{"compound": "BaCu2", "space_group": "P6/mmm", "system": "(11-22) surface", "method": "r2SCAN+rVV10", "surface energy γ [J m-2]": 0.8}
{"compound": "(0 0 1)-oriented CdCuAgSiSe₄ surface", "space_group": "I4̄, #82", "method": "r²SCAN", "remark": "may be polar", "surface energy γ [J m-2]": 1.0}
{"compound": "(101̄1)-oriented CuPt-ordered Ga₀.₅Al₀.₅As surface", "space_group": "R3m, #160", "method": "r²SCAN", "remark": "may be polar", "surface energy γ [J m-2]": 1.0}
{"compound": "ZnBe2Se2S", "space_group": "Imm2", "system": "(010) surface", "method": "r²SCAN", "surface energy γ [J m-2]": 0.5}
{"compound": "Cs2Te", "space_group": "Pnma", "system": "(100) surface", "method": "r2SCAN+rVV10", "remark": "perhaps lowered by a distortion", "surface energy γ [J m-2]": 0.2}
{"compound": "BaAu2", "space_group": "P6/mmm", "system": "(10-11) surface", "method": "r²SCAN", "surface energy γ [J m-2]": 0.5}
{"compound": "(0 1 0)-oriented MgNaBr₂Cl surface", "space_group": "Pnma, #62", "method": "r²SCAN", "surface energy γ [J m-2]": 0.2}
{"compound": "(0 0 1)-oriented GaInTlI₃ surface", "space_group": "P2₁/m, #11", "method": "r2SCAN+rVV10", "remark": "perhaps lowered by a distortion", "surface energy γ [J m-2]": 0.3}
{"compound": "(1 0 2)-oriented MoCrSe₄ surface", "space_group": "Pm, #6", "method": "r2SCAN+rVV10", "remark": "may be polar", "surface energy γ [J m-2]": 0.5}
{"compound": "(101̄0)-oriented Bi₂Pb₃Te₆ surface", "space_group": "P3₁12, #151", "method": "r2SCAN+rVV10", "surface energy γ [J m-2]": 0.4}
{"compound": "(213̄0)-oriented WC-type chromium monocarbide surface", "space_group": "P6̄m2, #187", "system": "no spin", "method": "r²SCAN", "surface energy γ [J m-2]": 3.5}
{"compound": "(C₂H₆)(CH₄)(HCl)₂(PCl₂F)", "space_group": "P1, #1", "system": "(1 1 0)-oriented surface", "method": "r2SCAN+rVV10", "remark": "perhaps lowered by a distortion", "surface energy γ [J m-2]": 0.1}